First-principles data

Crystal & Space group & Case & Method & Surface energy [J/m²] \\
\hline
Re2C & P63/mmc & (10-10) surface & DFT-r2SCAN & 3.84 \\